We ran transition-state theory on ωB97M(2)//PBE0-D3(BJ) on the gas-phase reaction Zr(NMe2)3(NEtMe) → Zr(NHMe)(NMe2)3 + C2H4 (remark: not checked against measurements) and found that its log10 of the high-pressure-limit unimolecular rate constant k∞ in s⁻¹ at 200 °C is -17.4, its log10 of the high-pressure-limit unimolecular rate constant k∞ in s⁻¹ at 300 °C is -12.0 and its log10 of the high-pressure-limit unimolecular rate constant k∞ in s⁻¹ at 400 °C is -8.3. When the gas-phase dissociative electron attachment e⁻ + SiF3(OPh) → SiF3 + OPh⁻ is calculated with ωB97M-V//ωB97X-D3(BJ) (remark: not checked against measurements), the thermochemical threshold Eth(0 K) is 2.40 eV. When an S vacancy near the interface of amorphous Al2O3 on monolayer MoS2 (1.5 Å into the monolayer MoS2 from interface 1, total charge 0, reaction: the S vacancy + H2 → 2 H on its cations) is calculated with HISS (remark: one path at one site in one model; not checked against measurements), the total-energy change from initial to final state is -0.52 eV. We ran rev-vdW-DF2 on CH2CNC adsorbed on the Ru(0001) surface precovered with 3.9 × 10^14 CN/cm² (periodic surface cell of 1.02 square nanometres) (remark: this method missed its lab check on clean surfaces; the layer rearranges into a higher form than its reference, and a lower one may exist) and found that its formation energy referenced to gas-phase CH4, NH3 and H2 is 4.30 eV and its change in adsorption energy relative to the clean surface (positive = weaker binding) is 0.57 eV. When an Na adatom on suspended graphene with a double vacancy in which 4 of the edge carbons are substituted by N (at its final position after adsorption) is calculated with r²SCAN+rVV10 (remark: this method missed its lab check), the perpendicular distance from the mid-plane of the sheet is 1.26 Å. We ran LC-ωPBE-D3(BJ)/SMD//B3LYP-D4 on the aqueous cleavage of the Si-Cl bond of Si(OSiH3)2(OH)-Cl (a cluster model of SiO2 with leftover Cl) by F⁻ (1 M etchant, 3 more waters treated explicitly, associative channel) (remark: this method missed its lab check) and found that its ΔGRC relative to isolated reactants (T = 25 °C) is 24.4 kJ mol⁻¹, its Gibbs free energy change at 25 °C from the separated reactants to transition state 1 (Si-F bond-forming step) is 36.1 kJ mol⁻¹, its Gibbs free energy of the intermediate (adduct) relative to the separated reactants at 25 °C is 1.4 kJ mol⁻¹, its Gibbs free energy of TS2 (Si–Cl bond cleavage) relative to the separated reactants at 25 °C is 9.4 kJ mol⁻¹ and its ΔG(separated reactants → product complex) at 25 °C is -40.2 kJ mol⁻¹. We ran PBE0-D3(BJ)//ωB97X-D3(BJ) on the gas-phase oxidative addition MoCl4 + CH3OH → MoH(CH3O)Cl4 (remark: the same calculation in ωB97M-V missed its lab check on transition metals' reaction enthalpies) and found that its enthalpy change of the reaction at 298 K is 102.9 kJ mol⁻¹. When a surface Ti atom (bonded to 5 N, and to Br of the adsorbate; 0.1 Å below the adsorbate-free surface's top heavy atom; one of 4 alike) beside intact adsorbed HfBr4 on clean TiN(100) slab (adsorption density 0.86 nm⁻²) is calculated with PBEsol ΔSCF on r²SCAN+rVV10 geometries (remark: its lab check passed, but had no case like this; its calibration, in a metal, may not carry over), the Ti 2p3/2 core-level binding energy relative to EF (calibrated against one experimental peak) is 454.77 eV. We ran r²SCAN+rVV10 on a surface Hf atom (bonded to 6 O, and to C of the adsorbate; 1.6 Å below the adsorbate-free surface's top heavy atom) beside intact adsorbed hexafluorobutadiene on hydroxylated (-111) face of monoclinic-phase HfO2 bearing 2.3 terminal and 2.3 bridging OH groups per square nanometer (adsorption density 0.76 nm⁻²) (remark: a bond of the surface opens) and found that its distance from Hf to its nearest bonded O neighbour is 2.07 Å, its maximum Hf–O bond length is 2.26 Å and its substrate–adsorbate bond distance d(Hf–C) is 2.37 Å. We ran PW6B95-D3(BJ)//ωB97X-D3(BJ) on the gas-phase reaction Si(CH3)3(OCH3) + Si(OOH)(OSiH3)3 → Si(CH3)3(OOSi(OSiH3)3) + CH3OH (second reactant: a molecular model of a hydroperoxide; surface modeled: silica) (remark: not checked against measurements) and found that its enthalpy change of the reaction at 298 K is -13.6 kJ mol⁻¹. We ran HSE06 on r²SCAN+rVV10 geometries on monoclinic ZrO2 (P21/c) alloyed with Lu and Nb at 3.12% and 3.12% of the metal sites, respectively (unstressed, disorder represented by a single Zr30LuNbO64 quasirandom cell) (remark: not checked against measurements) and found that its calculated bandgap (counting any defect levels) is 4.6 eV. When a vacancy–N defect pair (Va_In–N_O) in IGZO (P2/m) (Ga and Zn ordered in rows, charge +4, C1 symmetry, local vibrational mode: the 2nd highest of 5) is calculated with HSE06 at r²SCAN's lattice (remark: its lab check passed, but had no case like this; the structure may be metastable in r2SCAN), the harmonic frequency is 1366 cm⁻¹. We ran RPBE on the impurity-diffusion jump of one rhodium atom into a neighboring tantalum vacancy in tantalum (Im-3m) (jump distance 2.86 Å, fractional displacement (0.5, 0.5, 0.5)) (remark: not checked against measurements) and found that its migration barrier is 1.13 eV. We ran transition-state theory on r²SCAN+rVV10 on the reaction Hf(NMe2)4 → C8H23HfN4* + H* (by C-H scission; Hf(NMe2)4 = tetrakis(dimethylamido)hafnium) at a full inhibitor layer of butyl(dimethylamino)dimethylsilane (bound by SiMe2(nBu)(NMe2) → SiC8H20N* + ½ H2; 2.0 per nm²), less one molecule per cell, on bare W(110) (1.48 nm² cell, gas at 10 Pa) (remark: not checked against measurements; assumes that the H is carried off; other bonds change too; with estimated vibrations) and found that its log10 of the site-normalised net rate (s⁻¹) at 150 °C, parallel reactions not considered is -3.4, its log10 of the site-normalised net rate (s⁻¹) at 250 °C, parallel reactions not considered is -4.0 and its log10 of the site-normalised net rate (s⁻¹) at 350 °C, parallel reactions not considered is -4.5. When an O atom (bonded to 2 In, 1 Ga and 1 Zn; 3.23 Å from the defect) at interstitial H (charge -1; as a hydroxyl; nearest metals Ga at 2.3 Å, In at 2.6 Å, In at 2.7 Å, Ga at 2.7 Å and In at 2.9 Å) in amorphous In-Ga-Zn-O (In:Ga:Zn = 2:2:1) is calculated with HSE06 on r²SCAN geometries (remark: such values missed their lab check; a learned potential made the glass; the structure isn't a minimum in HSE06; metals trap two of the electrons, and in HSE06 such forms are almost never as stable as charge +1), the ¹⁷O quadrupole coupling constant (C_Q) is 2.48 MHz. When In replacing Cd in hexagonal cadmium selenide (atoms exchanged with reservoirs of the pure elements) is calculated with rev-vdW-DF2 with HSE06 band edges (remark: not checked against measurements), the energy of defect formation with the Fermi level at the gap centre is -0.23 eV and the thermodynamically stable charge state at EF = E_VBM + Eg/2 is 1 e. We ran optB88-vdW//rev-vdW-DF2 on the elementary step SiH3OC(CH3)(CHC(CH3)(O))(ads) → acac(ads) + SiH3(ads) on the Rh(211) surface (acac: acetylacetonate) (remark: not checked against measurements; a lower, chelated state may have been missed; a bond is so stretched that an adsorbate may be little more than its pieces) and found that its ΔE_rxn (species adsorbed separately) is -1.44 eV. When near-interfacial V_O defect with one F atom added, a-Al2O3 on a-In3GaZn2O8 (1.3 Å deep in a-In3GaZn2O8, measured from interface 1) is calculated with r2SCAN meta-GGA (remark: one site in one model; shallow levels aren't counted), the charge state stable throughout the band gap of amorphous In3GaZn2O8 is 1 e. When a Si atom (in ClSi; bonded to Cl, and to 3 O of the surface) of the adsorbed product of the step O-H* + (O)2SiCl2* → (O)3SiCl* + HCl (earlier: SiCl4 binds at O-H and loses Cl as HCl, then the grafted group loses Cl as HCl to another O-H) on amorphous SiO2 bearing 4.1 OH groups per square nanometer (adsorption density 0.69 nm⁻²) is calculated with HSE06 ΔSCF on r²SCAN+rVV10 geometries (remark: its lab check passed, but had no case like this; one small patch, and a learned potential made the glass; the surface is metastable, as it has a lower form; the product may have lower forms), the EB(Si 2p3/2) (adsorbate-free surface E_vac = 0, calibrated to one experimental line) is 109.26 eV and the Si 2p3/2 binding energy shift relative to the substrate peak is 0.34 eV. We ran scalar-relativistic r²SCAN on an isolated neutral Ru–Pb atom pair (lowest-energy electronic solution found) and found that its energy separation of the two lowest-lying electronic configurations found at an internuclear distance of 0.4 Å is 0.02 eV, its energy separation of the two lowest-lying electronic configurations found at an internuclear distance of 0.45 Å is 0.40 eV, its energy separation of the two lowest-lying electronic configurations found at an internuclear distance of 0.5 Å is 0.78 eV, its energy separation of the two lowest-lying electronic configurations found at an internuclear distance of 1 Å is 0.08 eV, its energy separation of the two lowest-lying electronic configurations found at an internuclear distance of 1.1 Å is 0.59 eV and its energy separation of the two lowest-lying electronic configurations found at an internuclear distance of 1.2 Å is 0.36 eV. When the reaction pyrrole → NC4H4* + H* (by N-H scission, opening one of the surface's Si-N bonds) on a-Si3N4 slab terminated by NH2 (4.3 nm⁻²) and NH (4.3 nm⁻²) (cell footprint 1.16 nm², gas pressure set to 10 Pa) is calculated with transition-state theory on ωB97M-V//r²SCAN+rVV10 (remark: r2SCAN+rVV10 missed its lab check on sticking probabilities; a lower path may exist; its edge-sharing tetrahedra may be unusually reactive; one patch of a glass that a learned potential made; the product can fall back, so it assumes a further step that takes 1 s; the slab has a lower form), the log10 of the site-normalised net rate (s⁻¹) at 150 °C, parallel reactions not considered is -8.7, the log10 of the site-normalised net rate (s⁻¹) at 250 °C, parallel reactions not considered is -7.2, the log10 of the site-normalised net rate (s⁻¹) at 350 °C, parallel reactions not considered is -7.7 and the log10 of the site-normalised net rate (s⁻¹) at 450 °C, parallel reactions not considered is -8.4. We ran ωB97M-V/SMD//B3LYP-D4 on the intermediate in the aqueous cleavage of the Al-O bond of AlF2(H2O)-OAl(OH)2(H2O) (a cluster model of Al2O3) by HF with H3O⁺ (3 further explicit waters, etchant at 1 mol/L, its parts already together, a path on which the metal first binds the new group; at this point: with the bond whole and a new group other than water on the metal) and found that its Wiberg bond index of the Al–O bond to the leaving group is 0.47, its net atomic charge of the aluminum centre from intrinsic atomic orbitals is 1.69 e and its IAO charge on the leaving O is -0.91 e. We ran r²SCAN ΔSCF on r²SCAN+rVV10 geometries on GaN(0001), with H on three in four of the top Ga atoms (remark: its lab check passed, but had no case like this; the slab has an unscreened polarization field; its calibration, in a metal, may not carry over) and found that its binding energy Eb of the 2p3/2 level of interior gallium approximately 4 Å deep (with respect to the vacuum level, aligned to one measured peak) is 1122.82 eV. We ran LAK on r²SCAN geometries on a Ga atom (bonded to 5 O; 3.36 Å from the defect) at interstitial H (charge -1; as H on metal; nearest metals Ga at 1.5 Å, Ga at 2.7 Å, Ga at 2.9 Å, Ga at 3.1 Å and Ga at 3.4 Å) in amorphous Ga2O3 (remark: such values missed their lab check; a learned potential made the glass; usually not the lowest form at this charge) and found that its ⁷¹Ga NMR quadrupolar coupling parameter C_Q is -10.9 MHz.